TiSnAs2S2 (Imm2) by MACE-MPA-0 (machine-learned potential) -> formation energy -0.5 eV/atom
Li2InFeO4 (I-4m2) by LDA -> formation energy -1.9 eV/atom
monoclinic MgH2TeO5 (C2/c) by PBE (remark: doubtful: it includes the strain energy of another functional's geometry) -> formation energy -1.2 eV/atom
trigonal ordered In0.75Al0.25P (P3m1) by PW91 (remark: doubtful: it includes the strain energy of another functional's geometry) -> formation energy -0.3 eV/atom
tetragonal Ca4PI5 (I4/mmm) by PET-OMAD-S+D3(BJ) (machine-learned potential) -> formation energy -1.7 eV/atom
monoclinic ordered In0.5Ga1.5O3 (Cm) by r2SCAN+rVV10 (remark: doubtful: it includes the strain energy of another functional's geometry) -> formation energy -2.0 eV/atom
rhombohedral FeB2N3 (R32), moments aligned ferromagnetically by r2SCAN (remark: doubtful: it includes the strain energy of another functional's geometry) -> formation energy -0.5 eV/atom
trigonal Zr2VCN2 (P-3m1) by PBE (remark: doubtful) -> formation energy -1.2 eV/atom
AgGeN (P63mc) by SCAN (remark: doubtful: it includes the strain energy of another functional's geometry) -> formation energy 0.3 eV/atom
orthorhombic Hf4SiC (Imma) by PET-OMAD-S (machine-learned potential) -> formation energy -0.4 eV/atom
rhombohedral Hf2Zr2C3N (R-3m) by PBE -> formation energy -1.2 eV/atom
CuGaW2O8 (P2) by r2SCAN -> formation energy -2.0 eV/atom
trigonal In5GaAs5Sb (P3m1) by PBE -> formation energy -0.2 eV/atom
cubic Cs2TeI6 (Fm-3m) by LDA -> formation energy -1.2 eV/atom
orthorhombic HfTaSi4 (F222) by PBE -> formation energy -0.5 eV/atom
tetragonal GeSb2Se4 (I-4m2) by WC (remark: doubtful: it includes the strain energy of another functional's geometry) -> formation energy -0.2 eV/atom
rhombohedral TaNb3C3 (R3m) by MACE-MPA-0 (machine-learned potential) -> formation energy -0.5 eV/atom
HfVNbN3 (Imm2) by PET-MAD-S 1.6 (machine-learned potential) -> formation energy -1.4 eV/atom
rhombohedral AsSb3Se2Te4 (R3m) by LDA -> formation energy -0.1 eV/atom
Ta2AgCu3 (P3m1) by r2SCAN -> formation energy 0.3 eV/atom
orthorhombic HfZrTi2O8 (C222) by r2SCAN -> formation energy -3.5 eV/atom
monoclinic HfSi3O8 (P2/m) by MACE-MPA-0 (machine-learned potential) -> formation energy -2.9 eV/atom
tetragonal HfWS5 (I4mm) by PBE -> formation energy -0.5 eV/atom
rhombohedral AlB4As5 (R3m) by PBE (remark: doubtful: it includes the strain energy of another functional's geometry) -> formation energy 0.0 eV/atom
KLaZr2O6 (Pmma) by PBE -> formation energy -3.2 eV/atom
Ti2S3Se (P3m1) by PBE+D3(BJ) -> formation energy -1.4 eV/atom
hexagonal TiOsP (P-62m) by MACE-MPA-0 (machine-learned potential) -> formation energy -0.9 eV/atom
tetragonal Ti5Si3 (I4/mcm) by PET-OMat-S (machine-learned potential) -> formation energy -0.7 eV/atom; vs observed: Ti5Si3 (P63/mcm): formation enthalpy -138 kcal/mol (298 K)
orthorhombic Fe3CoNi8 (Pmmm) by r2SCAN (remark: doubtful: it includes the strain energy of another functional's geometry) -> formation energy -0.1 eV/atom
orthorhombic Ba2InNbO6 (Amm2) by revPBE (remark: doubtful: it includes the strain energy of another functional's geometry) -> formation energy -2.4 eV/atom
trigonal RuNi7Si4 (P-3m1) by WC (remark: doubtful: it includes the strain energy of another functional's geometry) -> formation energy -0.5 eV/atom
L12 Fe3Ge by PET-OMat-S (machine-learned potential) -> formation energy -0.1 eV/atom